Simulation summary

1. aqueous equilibrium [Cu(CN)2(H2O)2]⁻ + CN⁻ ⇌ [Cu(CN)3]²⁻ + 2 H2O, ligand, in any protonation state: cyanide: DLPNO-CCSD(T)/CBS//B3LYP-D4 plus ωB97M-V/SMD solvation with no outer waters (remark: the same calculation in ωB97M-V/SMD missed its lab check; the method's mean absolute error on like measurements is 9.5 log units) log K for binding at 25 °C 9.8
2. displacement of H2O from neutral [CuF2(H2O)4] by F⁻ in water to give the [CuF3(H2O)3]⁻ anion: r2SCAN-D4/SMD//B3LYP-D4 with 12 explicit outer waters (remark: the same calculation in ωB97M-V/SMD missed its lab check; the method's mean absolute error on like measurements is 1.9 log units; a structure keeps a stray imaginary mode) log K for binding at 25 °C -0.7
3. the aqueous equilibrium [Cu(H2O)4]⁺ + C3H3N2⁻ ⇌ [Cu(C3H4N2)(OH)] + 3 H2O, ligand, in any protonation state: imidazole: r2SCAN-D4/SMD//B3LYP-D4 with 12 explicit outer waters (remark: the same calculation in ωB97M-V/SMD missed its lab check; the method's mean absolute error on like measurements is 1.9 log units) log K for binding at 25 °C 14.2
4. aqueous complex formation ([Ni(H2O)6]^2+ + C2H3O2^- = [Ni(C2H3O2)(H2O)5]^+ + H2O), ligand, in any protonation state: acetate: ωB97M-V/SMD//B3LYP-D4 with 12 explicit outer waters (remark: this method missed its lab check; the method's mean absolute error on like measurements is 1.8 log units) log K for binding at 25 °C 4.0, standard-state reaction Gibbs free energy (25 °C) -22.6 kJ/mol
5. aqueous-phase complex formation equilibrium [Ga(H2O)6]³⁺ + NCS⁻ ⇄ [Ga(NCS)(H2O)5]²⁺ + H2O, ligand, in any protonation state: thiocyanate: PBE0-D3(BJ)/SMD//B3LYP-D4 with no outer waters (remark: the same calculation in ωB97M-V/SMD missed its lab check; the method's mean absolute error on like measurements is 8.8 log units) log K for binding at 25 °C 10.4
6. the aqueous equilibrium [Co(H2O)6]²⁺ + C7H6N2 ⇌ [Co(C7H6N2)(H2O)5]²⁺ + H2O, ligand, in any protonation state: benzimidazole: ωB97M-V/SMD//B3LYP-D4 with no outer waters (remark: this method missed its lab check; the method's mean absolute error on like measurements is 8.1 log units) log K for binding at 25 °C 1.9, standard-state reaction Gibbs free energy (25 °C) -10.8 kJ/mol
7. complex formation step [CrCl5(H2O)]²⁻ + Cl⁻ ⇄ [CrCl6]³⁻ + H2O in aqueous medium: PBE0-D3(BJ)/SMD//B3LYP-D4 with 12 explicit outer waters (remark: the same calculation in ωB97M-V/SMD missed its lab check; the method's mean absolute error on like measurements is 2.2 log units) log K for binding at 25 °C -6.5
8. aqueous-phase ligand exchange equilibrium [Fe(H2O)6]³⁺ + C2H3N3 ⇄ [Fe(C2H3N3)(H2O)5]³⁺ + H2O, ligand, in any protonation state: 1,2,3-triazole: r2SCAN-D4/SMD//B3LYP-D4 with no outer waters (remark: the same calculation in ωB97M-V/SMD missed its lab check; the method's mean absolute error on like measurements is 8.8 log units) log K for binding at 25 °C 1.3
9. conversion of [Ag(H2O)5]⁺ plus C2H3N3 to [Ag(C2H3N3)(H2O)2]⁺ plus 3 H2O in aqueous medium, ligand, in any protonation state: 1,2,4-triazole: ωB97M-V/SMD//B3LYP-D4 with no outer waters (remark: this method missed its lab check; the method's mean absolute error on like measurements is 8.1 log units; a structure keeps a stray imaginary mode) log K for binding at 25 °C 4.2, standard-state reaction Gibbs free energy (25 °C) -24.1 kJ/mol
10. aqueous equilibrium [Sc(H2O)7]³⁺ + NH3 ⇌ [Sc(NH3)(H2O)7]³⁺: LC-ωPBE-D3(BJ)/SMD//B3LYP-D4 with no outer waters (remark: the same calculation in ωB97M-V/SMD missed its lab check; the method's mean absolute error on like measurements is 8.8 log units) log K for binding at 25 °C 1.5
11. aqueous-phase conversion of [In(H2O)6]³⁺ to [In(C6H4O2)(H2O)4]⁺ by uptake of C6H4O2²⁻ and loss of 2 H2O, ligand, in any protonation state: catecholate: ωB97M-V/C-PCM//B3LYP-D4 with no outer waters (remark: the same calculation in ωB97M-V/SMD missed its lab check) log K for binding at 25 °C 56.0
12. the aqueous equilibrium [Co(HO2)2(H2O)3] + HO2⁻ ⇌ [Co(HO2)3(H2O)3]⁻, ligand, in any protonation state: peroxide: ωB97M-V/SMD//B3LYP-D4 with no outer waters (remark: this method missed its lab check; the method's mean absolute error on like measurements is 8.1 log units) log K for binding at 25 °C 6.1, standard-state reaction Gibbs free energy (25 °C) -34.9 kJ/mol
13. ligand substitution [Cu(H2O)6]²⁺ + SO4²⁻ ⇄ [Cu(SO4)(H2O)5]⁰ + H2O in aqueous medium, ligand, in any protonation state: sulfate: PBE0-D3(BJ)/SMD//B3LYP-D4 with 12 explicit outer waters (remark: the same calculation in ωB97M-V/SMD missed its lab check; the method's mean absolute error on like measurements is 2.2 log units) log K for binding at 25 °C 6.6
14. ligand substitution [In(H2O)6]³⁺ + C2H3O3⁻ → [In(C2H3O3)(H2O)4]²⁺ + 2 H2O in water, ligand, in any protonation state: glycolate: r2SCAN-D4/SMD//B3LYP-D4 with no outer waters (remark: the same calculation in ωB97M-V/SMD missed its lab check; the method's mean absolute error on like measurements is 8.8 log units) log K for binding at 25 °C 9.8
15. the aqueous equilibrium [Y(H2O)8]³⁺ + C5H7O2⁻ ⇌ [Y(C5H7O2)(H2O)6]²⁺ + 2 H2O, ligand, in any protonation state: acetylacetonate: PBE0-D3(BJ)/SMD//B3LYP-D4 with no outer waters (remark: the same calculation in ωB97M-V/SMD missed its lab check; the method's mean absolute error on like measurements is 8.8 log units) log K for binding at 25 °C 15.2
16. displacement of H2O from neutral [TeF4(H2O)] by F⁻ in water to give the [TeF5]⁻ anion: DLPNO-CCSD(T)/CBS//B3LYP-D4 plus ωB97M-V/SMD solvation with no outer waters (remark: the same calculation in ωB97M-V/SMD missed its lab check; the method's mean absolute error on like measurements is 9.5 log units) log K for binding at 25 °C 21.5